ZnHf4C2S in P-6m2 by MACE-MPA-0 (machine-learned potential) → ΔEf -1.0 eV atom⁻¹
ScLuS2BrCl in Pmm2 by r²SCAN (remark: doubtful: it includes the strain energy of another functional's geometry) → ΔEf -2.3 eV atom⁻¹
Ba3Hf3Sb5P in Cm by HSE → ΔEf -0.9 eV atom⁻¹
ordered Rb0.5K0.5NaSe in P4mm by r²SCAN → ΔEf -1.3 eV atom⁻¹
Mn2Sr2OSe2F2 in I4/mmm by vdW-DF2 → ΔEf -2.4 eV atom⁻¹
ordered Cs0.75K0.25LiO in P1 by SevenNet-l3i5 (machine-learned potential) → ΔEf -1.3 eV atom⁻¹
Co2Ga3 in P-3m1 by GGA-PBEsol → ΔEf -0.3 eV atom⁻¹
Al3Rh2Ti in Pm by PET-MAD-S 1.6 (machine-learned potential) → ΔEf -0.7 eV atom⁻¹
ZnCd2Se3 in Cc by r2SCAN+rVV10 → ΔEf -0.8 eV atom⁻¹
Sn2Cu2Sr in C2/m by SG4 → ΔEf -0.4 eV atom⁻¹
Al3P2As in P3m1 by GGA-PBEsol → ΔEf -0.5 eV atom⁻¹
Sc2GeS in R-3m by TPSS (remark: doubtful: it includes the strain energy of another functional's geometry) → ΔEf -1.4 eV atom⁻¹
Ta4Nb7Mo in I4/mmm by r²SCAN → ΔEf 0.0 eV atom⁻¹
Zr3Cd2O8 in C2/m by mBEEF → ΔEf -2.9 eV atom⁻¹
AuScTe2 in R-3m by r²SCAN → ΔEf -0.8 eV atom⁻¹
VTa4NbC6 in P-3m1 by HSE → ΔEf -0.7 eV atom⁻¹